| Formula | Symmetry | System | Method | ΔHf [eV/atom] |
|---|---|---|---|---|
| Hg₀.₆₃₃V₀.₃₆₇Se | No. 216 | statistically disordered mixed crystal | r2SCAN+rVV10 | -0.36 |